Q: What does DFT-PBEsol give for a two-dimensional crystal of Ga1 In1 Se2 (remark: doubtful)?
A: The EA is 4.23 eV.

Q: What does DFT-PBEsol give for a two-dimensional crystal of Cd1 O2 Pb1 (remark: doubtful)?
A: The EA is 2.49 eV.

Q: What does r²SCAN+D3(BJ) give for a two-dimensional crystal of Bi4 Se3 Te3 (+1.5% equibiaxial in-plane strain)?
A: The EA is 4.94 eV.

Q: What does vdW-DF-cx give for a two-dimensional crystal of F1 In1?
A: The EA is 2.62 eV.

Task: estimate the DFT-r2SCAN result for a two-dimensional crystal of Sc2 Se2 Te1 (+2.4% equibiaxial in-plane strain).
Answer: EA 4.52 eV

Q: What does HSE06@PBE give for a sheet of As4S3Se3 (+1% biaxial strain in its plane) (remark: doubtful)?
A: The EA is 4.27 eV.

Q: What does DFT-PBE give for a two-dimensional crystal of Hg2 Mo1 O4?
A: The EA is 4.66 eV.

Q: What does PBE+D3(BJ) give for a two-dimensional crystal of Sb2 Te3 (uniaxial strain of +4% in the sheet plane, transverse to the shortest primitive vector)?
A: The EA is 4.00 eV.